Calculations on Be at a substitutional site in diamond (carbon) (charge +1, 3 unpaired electrons, no free-carrier scattering, 1e20 defects/cm³) with r2SCAN + T-matrix and Boltzmann transport (remark: this method missed its lab check on dopants that give free carriers; leaves out scattering by the defect's spin or reorientation) yield a mean phonon-defect scattering rate from the mass change alone (4 THz) of 0.0026 ns⁻¹, a mean phonon-defect scattering rate from the mass change alone (6 THz) of 0.014 ns⁻¹, a mean phonon-defect scattering rate from the mass change alone (8 THz) of 0.044 ns⁻¹, a mean phonon-defect scattering rate from the mass change alone (12 THz) of 0.25 ns⁻¹, a mean phonon-defect scattering rate from the mass change alone (16 THz) of 1.2 ns⁻¹ and a mean phonon-defect scattering rate from the mass change alone (24 THz) of 5.5 ns⁻¹. Calculations on Pb replacing Si in beta-silicon nitride (neutral, 1e20 defects/cm³) with HSE06 (partly with r2SCAN force constants) + T-matrix and Boltzmann transport (remark: the same calculation in r2SCAN missed its lab check; this method makes the pure crystal's conductivity far too high) yield a mean phonon-defect scattering rate from the mass change alone (2 THz) of 9.4 ns⁻¹, a mean phonon-defect scattering rate from the mass change alone (3 THz) of 140 ns⁻¹, a mean phonon-defect scattering rate from the mass change alone (4 THz) of 500 ns⁻¹, a mean phonon-defect scattering rate from the mass change alone (6 THz) of 130 ns⁻¹, a mean phonon-defect scattering rate from the mass change alone (8 THz) of 82 ns⁻¹ and a mean phonon-defect scattering rate from the mass change alone (12 THz) of 72 ns⁻¹. With HSE06 (partly with r2SCAN force constants) + T-matrix and Boltzmann transport, we obtain for Zr on B's site in BN in F-43m (neutral, 1 unpaired electron, 1e20 defects/cm³) (remark: the same calculation in r2SCAN missed its lab check; leaves out scattering by the defect's spin or reorientation; from a small supercell, whose images affect the defect strongly; the force constants are rough) a mean phonon-defect scattering rate from the mass change alone (3 THz) of 1.2 ns⁻¹, a mean phonon-defect scattering rate from the mass change alone (4 THz) of 5.2 ns⁻¹, a mean phonon-defect scattering rate from the mass change alone (6 THz) of 96 ns⁻¹, a mean phonon-defect scattering rate from the mass change alone (8 THz) of 620 ns⁻¹, a mean phonon-defect scattering rate from the mass change alone (12 THz) of 86 ns⁻¹ and a mean phonon-defect scattering rate from the mass change alone (16 THz) of 62 ns⁻¹. With PBEsol (partly with r2SCAN force constants) + T-matrix and Boltzmann transport, we obtain for Cu replacing Ga in α-gallium(III) oxide (neutral, 2 unpaired electrons, 1e20 defects/cm³) (remark: the same calculation in r2SCAN missed its lab check; leaves out scattering by the defect's spin or reorientation) a mean phonon-defect scattering rate from the mass change alone (1.5 THz) of 0.0023 ns⁻¹, a mean phonon-defect scattering rate from the mass change alone (2 THz) of 0.0080 ns⁻¹, a mean phonon-defect scattering rate from the mass change alone (3 THz) of 0.062 ns⁻¹, a mean phonon-defect scattering rate from the mass change alone (4 THz) of 0.47 ns⁻¹, a mean phonon-defect scattering rate from the mass change alone (6 THz) of 0.86 ns⁻¹ and a mean phonon-defect scattering rate from the mass change alone (8 THz) of 1.1 ns⁻¹. With HSE06 (partly with r2SCAN force constants) + T-matrix and Boltzmann transport, we obtain for W replacing C in 4H-silicon carbide (4H polytype, hexagonal (h) C site, charge +2, W relaxed off the site, like an interstitial beside a vacancy, no free-carrier scattering, 1e20 defects/cm³) (remark: the same calculation in r2SCAN missed its lab check on dopants that give free carriers; from a small supercell, whose images affect the defect strongly) a mean phonon-defect scattering rate from the mass change alone (2 THz) of 4.3 ns⁻¹, a mean phonon-defect scattering rate from the mass change alone (3 THz) of 52 ns⁻¹, a mean phonon-defect scattering rate from the mass change alone (4 THz) of 690 ns⁻¹, a mean phonon-defect scattering rate from the mass change alone (6 THz) of 140 ns⁻¹, a mean phonon-defect scattering rate from the mass change alone (8 THz) of 64 ns⁻¹ and a mean phonon-defect scattering rate from the mass change alone (12 THz) of 79 ns⁻¹. Calculations on Y replacing In in InN (indium nitride) (neutral, 1e20 defects/cm³) with PBEsol (partly with r2SCAN force constants) + T-matrix and Boltzmann transport (remark: the same calculation in r2SCAN missed its lab check; the host's gap nearly or wholly closes in this functional) yield a mean phonon-defect scattering rate from the mass change alone (0.5 THz) of 0.0011 ns⁻¹, a mean phonon-defect scattering rate from the mass change alone (1 THz) of 0.018 ns⁻¹, a mean phonon-defect scattering rate from the mass change alone (1.5 THz) of 0.095 ns⁻¹, a mean phonon-defect scattering rate from the mass change alone (2 THz) of 0.35 ns⁻¹, a mean phonon-defect scattering rate from the mass change alone (3 THz) of 3.8 ns⁻¹ and a mean phonon-defect scattering rate from the mass change alone (4 THz) of 7.1 ns⁻¹. With PBEsol (partly with r2SCAN force constants) + T-matrix and Boltzmann transport, we obtain for Br on O's site in ZnInGaO4 in R3m (ordered model, (1 Ga + 3 Zn)-coordinated O site, charge +1, no free-carrier scattering, 1e20 defects/cm³) (remark: the same calculation in r2SCAN missed its lab check on dopants that give free carriers; the real, disordered material conducts heat much less well) a mean phonon-defect scattering rate from the mass change alone (0.5 THz) of 0.0056 ns⁻¹, a mean phonon-defect scattering rate from the mass change alone (1 THz) of 0.098 ns⁻¹, a mean phonon-defect scattering rate from the mass change alone (1.5 THz) of 0.61 ns⁻¹, a mean phonon-defect scattering rate from the mass change alone (2 THz) of 2.8 ns⁻¹, a mean phonon-defect scattering rate from the mass change alone (3 THz) of 20 ns⁻¹ and a mean phonon-defect scattering rate from the mass change alone (4 THz) of 24 ns⁻¹. With PBEsol (partly with r2SCAN force constants) + T-matrix and Boltzmann transport, we obtain for Y replacing Ga in GaSb (gallium antimonide) (neutral, Y relaxed off the site, like an interstitial beside a vacancy, 1e20 defects/cm³) (remark: the same calculation in r2SCAN missed its lab check; from a small supercell, whose images affect the defect strongly; the host's gap nearly or wholly closes in this functional) a mean phonon-defect scattering rate from the mass change alone (0.5 THz) of 0.0018 ns⁻¹, a mean phonon-defect scattering rate from the mass change alone (1 THz) of 0.057 ns⁻¹, a mean phonon-defect scattering rate from the mass change alone (1.5 THz) of 1.3 ns⁻¹, a mean phonon-defect scattering rate from the mass change alone (2 THz) of 1.2 ns⁻¹ and a mean phonon-defect scattering rate from the mass change alone (3 THz) of 0.20 ns⁻¹.